Simulation summary

compound & symmetry & method & remark & directionally averaged resistivity–mean free path product [10⁻¹⁶ Ω m²] & resistivity–mean free path product in the basal plane [10⁻¹⁶ Ω m²] \\
\hline
PtNi & #166 & PBEsol & doubtful & 5.001 & 4.657 \\